Simulation summary

Q: What does SCAN give for LaPd<sub>2</sub>GeSb [#129]?
A: The computed bandgap energy is 0.00 eV.

Q: What does DFT (r2SCAN) give for Hf<sub>4</sub>PdPtNi<sub>2</sub>Si<sub>4</sub> [#6]?
A: The computed bandgap energy is 0.70 eV.

Q: What does WC give for NaBaCdSb [F-43m]?
A: The computed bandgap energy is 0.56 eV.

Q: What does M06-SX give for AgIn3N2Se2 [P-4m2]?
A: The computed bandgap energy is 0.00 eV.

Q: What does DFT (r2SCAN) give for L12 Fe<sub>3</sub>Pt (↑↑↓)?
A: The computed bandgap energy is 0.00 eV.

Task: estimate the GW (G0W0@r²SCAN) result for In<sub>2</sub>Al<sub>2</sub>BP<sub>5</sub> [#8] ((010) in-plane biaxial strain of +2.4%).
Answer: computed bandgap energy 1.55 eV

Task: estimate the hybrid DFT (HSE06) result for Ta<sub>4</sub>SnC<sub>2</sub>As [#187] ((0001) in-plane biaxial strain of +0.8%).
Answer: computed bandgap energy 0.00 eV

Q: What does DFT (PBEsol) give for InCuPbS<sub>3</sub> [#63] (remark: doubtful: the k-points may have missed a band edge, or a crossing of bands)?
A: The computed bandgap energy is 0.41 eV.

Q: What does WC give for Na<sub>4</sub>K<sub>2</sub>I<sub>5</sub>Cl [#12] (applied [010]–[001] shear of +3.6%) (remark: doubtful: the differences between the cells may be largely numerical noise or rounding)?
A: The computed bandgap energy is 3.56 eV.

Q: What does GW (G0W0@r²SCAN) give for ordered W<sub>0.75</sub>Mo<sub>0.25</sub>O<sub>3</sub> [#107] (+2.4% strain along the [100] axis, no transverse cell relaxation)?
A: The computed bandgap energy is 1.02 eV.

Q: What does hybrid DFT (HSE06) give for Cu<sub>2</sub>SiSe<sub>3</sub> [#9] ((010) plane strained biaxially by +2.25%, remaining dimensions unchanged)?
A: The computed bandgap energy is 1.25 eV.

Q: What does hybrid DFT (HSE06) give for Lu<sub>2</sub>RuIr [#225] (lattice parameters set to Sc<sub>2</sub>RuIr values)?
A: The computed bandgap energy is 0.00 eV.

In the lab, unstrained SiTe (amorphous) shows an optical gap of 1.24 eV (mobility edge to mobility edge transition, pump-probe reflectivity).
Task: estimate the SCAN0 result for SiTe (silicon monotelluride) [#36] (+0.75% [001] uniaxial strain).
Answer: computed bandgap energy 1.72 eV

Q: What does hybrid DFT (HSE06) give for CoAlCl<sub>6</sub> [#12]?
A: The computed bandgap energy is 3.47 eV.

Q: What does DFT (PBEsol) give for Zn<sub>2</sub>SnHfO<sub>6</sub> [#146]?
A: The computed bandgap energy is 2.65 eV.

Task: estimate the ωB97X result for C<sub>6</sub>H<sub>10</sub>O<sub>6</sub> [#5] (pressurized to 2 GPa).
Answer: computed bandgap energy 11.46 eV

Task: estimate the HSE12s result for K2H4CoTe2O10 [P-1].
Answer: computed bandgap energy 2.25 eV

Q: What does DFT (PBEsol) give for In3GaAl2As5P [Cm]?
A: The computed bandgap energy is 0.54 eV.

Task: estimate the evGW@r²SCAN result for PtSeO<sub>4</sub> [#63] (pressurized to 7.5 GPa).
Answer: computed bandgap energy 2.01 eV

Task: estimate the DFT (PBEsol) result for Ca<sub>4</sub>Ag<sub>4</sub>Bi<sub>3</sub>Sb [#107].
Answer: computed bandgap energy 0.00 eV

Task: estimate the hybrid DFT (HSE06) result for W<sub>3</sub>VCrN<sub>5</sub> [#160] (remark: not the ground state).
Answer: computed bandgap energy 0.00 eV

Q: What does hybrid DFT (HSE06) give for La<sub>4</sub>NbAs<sub>2</sub>Te [#10] (lattice parameters set to La<sub>4</sub>SbAs<sub>2</sub>Te values)?
A: The computed bandgap energy is 0.00 eV.

Task: estimate the PBEsol+DMFT result for Ti<sub>2</sub>Mo<sub>2</sub>C<sub>3</sub>N [#166] (lattice parameters set to Ti<sub>2</sub>Cr<sub>2</sub>C<sub>3</sub>N values).
Answer: computed bandgap energy 0.00 eV

Task: estimate the DFT (PBEsol) result for Co<sub>2</sub>PdSiO<sub>4</sub> [#42] ((001) in-plane biaxial strain of +3%).
Answer: computed bandgap energy 0.00 eV

Task: estimate the GW (G0W0@HSE06) result for NaLiV2Se3S [C2/m] (-1.5% biaxial strain in the (001) plane).
Answer: computed bandgap energy 0.87 eV

Q: What does DFT (LDA) give for Mo<sub>2</sub>In<sub>2</sub>C [#194] ((0001) in-plane biaxial strain of -1%)?
A: The computed bandgap energy is 0.00 eV.

Experiment gives unstrained Ti2InN (Cr2AlC type, P63/mmc) a band gap of 0 eV (a metal, no gap).
Task: estimate the DFT (r2SCAN) result for Ti<sub>2</sub>InN MAX phase ((0001) in-plane biaxial strain of +3%).
Answer: computed bandgap energy 0.00 eV

Task: estimate the hybrid DFT (HSE06) result for In<sub>3</sub>Al<sub>4</sub>As<sub>4</sub>Bi<sub>3</sub> [#160] (pressurized to 4 GPa).
Answer: computed bandgap energy 0.00 eV

Q: What does HSE03 give for WNb<sub>2</sub>Pt [#38] (lattice parameters set to WMo<sub>2</sub>Pt values)?
A: The computed bandgap energy is 0.00 eV.

Q: What does QSGW give for GaInPAs [Pmm2] (at 1 GPa)?
A: The computed bandgap energy is 1.57 eV.

Task: estimate the HSE06+D3 result for tetragonal CHN [#107].
Answer: computed bandgap energy 8.32 eV

Q: What does hybrid DFT (HSE06) give for Sr<sub>3</sub>Mg<sub>2</sub>Ag<sub>2</sub>P<sub>4</sub> [#164]?
A: The computed bandgap energy is 0.88 eV.